First-principles data

| compound | system | functional | remark | ΔQ relative to Ni self-diffusion (ΔE_m − E_b, vacancy mechanism, E_b > 0 for attraction) [eV] |
|---|---|---|---|---|
| substitutional Pd on the Ni site in amorphous Ni50Zr50 | site average | RPBE on r2SCAN geometries | the same calculation in r2SCAN missed its lab check; a learned potential made the glass; only 1 site gave a value; sites were chosen for an easy hop of the host's atom | -0.02 |
| Re on Ni's site in amorphous Ni50Zr50 | mean over sites | RPBE on r2SCAN geometries | the same calculation in r2SCAN missed its lab check; a learned potential made the glass; only 1 site gave a value; sites were chosen for an easy hop of the host's atom | 0.32 |